DFT results

We ran ωB97M-V//ωB97X-D3(BJ) on gaseous (CF3)2CHOH (name: hexafluoroisopropanol) and found that its C 2p share of the extra electron's orbital in the rearranged anion is 36 %, its O 2p share of the extra electron's orbital in the rearranged anion is 33 %, its F 2p share of the extra electron's orbital in the rearranged anion is 15 %, its H 1s share of the extra electron's orbital in the rearranged anion is 11 % and its root-mean-square radius of the extra electron's orbital in the rearranged anion is 1.8 Å.